We ran r2SCAN+rVV10 on In4Se3S (Pmn2_1) and found that its E_vac − E_CBM (monolayer) is 3.76 eV, its monolayer thickness t (top to bottom atomic plane) is 6.50 Å, its bulk layer spacing d is 9.69 Å and its distance of closest approach between atoms of different layers is 3.78 Å.
When the (111) zinc blende GeSi surface (terminated by Si over Ge, from the bulk band edges) is calculated with r²SCAN, the valence band maximum below the vacuum level is 5.04 eV.
We ran RPA+ on HSE06's orbitals on V_Cl migration in rock salt potassium chloride (q = +1) and found that its migration energy for a single jump over the shortest distance (4.45 Å) is 0.73 eV.
When a Mo_Si center in 3C-silicon carbide is calculated with DD-RSH-CAM, the charge-state transition level (+2/+1) referenced to the VBM is 0.73 eV, the charge-state transition level (+2/+1) under the CBM is 1.73 eV, the charge-state transition level (+1/0) referenced to the VBM is 1.32 eV and the charge-state transition level (+1/0) under the CBM is 1.14 eV.